AgHfTi2S6 in P-31m by r2SCAN => cell volume per atom 20.2 Å³ per atom
LiScHf5Zr14O39 in P1 by r2SCAN => compression modulus 192 GPa
LiAgMg2Pd(PO4)2(SO4) in C2/c, (110) surface plane, slab: large by the study of adsorption in HSE06+D4 (starting from r2SCAN+rVV10's structures) => HSE06-D4 adsorption energy of CO -1.08 eV
Lu2Zr3C2O4 in P-3m1 by r2SCAN => net magnetization 0.00 Bohr magnetons per atom